Calculated properties

Bi7SbSe12 in #6, using the Bi7SbS12 cell parameters by PBEsol+D3 (remark: doubtful) => electron effective mass 0.32 m_e
AgIn4AlSe8 in #111 by r2SCAN => electron effective mass 0.16 m_e
Mg2PbZn2Te5 in #119 by r2SCAN => electron effective mass 0.41 m_e
LiLuTe2 in R-3m by PBEsol => electron effective mass 0.35 m_e
BiS2 in #12 by r2SCAN => electron effective mass 0.54 m_e
Ag2TiTe3 in #36 by r2SCAN (remark: doubtful: the gap is so narrow that the bands may be inverted) => electron effective mass 0.77 m_e
Mg2SiO4 in P-3m1, -0.8% biaxial strain in the (0001) plane by MS2 => electron effective mass 0.40 m_e
Cd3STe2 in #44, using the Hg3STe2 cell parameters by EV93 => electron effective mass 0.13 m_e
Tl2PbBr4 in #12 by r2SCAN => electron effective mass 0.30 m_e
ScKSnS4 in Imma by AM05 (remark: doubtful: the gap is so narrow that the bands may be inverted) => electron effective mass 0.21 m_e
Pb2Sb2Te3S2 in #8 by r2SCAN => electron effective mass 0.27 m_e
C7H11NO5 in #2, +1% uniaxial deformation along [010] by rVV10 (remark: doubtful) => electron effective mass 7.43 m_e